When Mo$_2$O$_3$ [Ia$\bar{3}$, cubic] is calculated with r2SCAN+U, the net magnetic moment is 0.00 μB/atom. When S [P4/n, tetragonal] is calculated with rev-vdW-DF2, the net magnetic moment is 0.00 μB/atom. We ran r2SCAN+U on CuBeO$_2$ [P4$_2$/mmc, tetragonal] and found that its calculated least direct gap is 1.72 eV. When Zr$_5$TiN$_2$ [Pmma, orthorhombic] is calculated with r2SCAN, the formation energy is -1.02 eV/atom. When Cu$_5$Al$_3$F$_{24}$ [P2/m, monoclinic] is calculated with r2SCAN+U, the volume is 14.8 Å³/atom. We ran r2SCAN+U+rVV10 on CrRuSbO$_7$ [P1, triclinic] and found that its volume is 11.1 Å³/atom. When In4B [P2/m] is calculated with r2SCAN, the density is 6.79 g/cm³, the cohesive energy is 3.05 eV/atom and the states at Fermi level is 0.37 per eV per atom. When BaCu$_5$As$_3$ [Cmcm, orthorhombic] is calculated with r2SCAN, the net magnetic moment is 0.00 μB/atom.